First-principles data

Formula  Symmetry  System  Theory  Remark  Surface energy γ [J/m^2]
(11-20) NaCu3Zr2O6 surface  No. 193  -  r2SCAN meta-GGA  -  0.9
(111) AlF3 surface  No. 227  -  r2SCAN meta-GGA  -  0.9
(151) Cu2O surface  No. 66  -  r2SCAN+U+rVV10  perhaps lowered by a distortion  1.1
(01-12) Tm2Rh3Ge surface  No. 166  -  r2SCAN meta-GGA  -  1.7
(221) CsCl-type TiRu surface  -  -  r2SCAN meta-GGA  -  3.1
(320) MgCdS2 surface  No. 33  -  r2SCAN meta-GGA  -  0.5
(111) Th2Ni2Bi surface  No. 127  nonmagnetic calculation  r2SCAN meta-GGA  -  1.1
(151) W4BeB4 surface  No. 63  -  DFT (PBEsol)  -  2.6